Simulation summary

HSE06 + SOC run on orthorhombic BaSrMgP2 (Cmc2_1), holes finished: maximum PF/τ at 300 K = 8.6 ×10¹⁰ W/(m K² s), maximum PF/τ at 600 K = 23 ×10¹⁰ W/(m K² s), maximum PF/τ at 900 K = 36 ×10¹⁰ W/(m K² s)